Calculated properties

HSE06 on r2SCAN geometries gives an O atom (bonded to 4 In; 2.66 Å from the defect) (the lower in coupling of 2 such) at an O vacancy holding one H (charge -1; as H on metal; the missing O was bonded to 4 In; nearest metals In at 1.7 Å, In at 1.9 Å, In at 2.2 Å, In at 3.1 Å and In at 3.7 Å) in In-Ga-Zn oxide (amorphous, 10:1:1 metal atomic ratio) (remark: such values missed their lab check; a learned potential made the glass; it may ionize in a larger cell; metals trap two of the electrons, and in HSE06 such forms are almost never as stable as charge +1; the sign means little, as η is near 1) a NQCC C_Q for ¹⁷O of -1.94 MHz.

LAK on r2SCAN geometries gives an O atom (bonded to 2 In and 1 Zn; 3.06 Å from the defect) at interstitial H (charge -1; as a hydroxyl; nearest metals In at 2.7 Å, In at 2.8 Å, In at 2.9 Å, In at 3.0 Å and Zn at 3.1 Å) in In-Ga-Zn oxide (amorphous, 3:1:1 metal atomic ratio) (remark: such values missed their lab check; a learned potential made the glass; metals trap two of the electrons, and in HSE06 such forms are almost never as stable as charge +1; includes a lasting rearrangement of the glass) a NQCC C_Q for ¹⁷O of 4.20 MHz.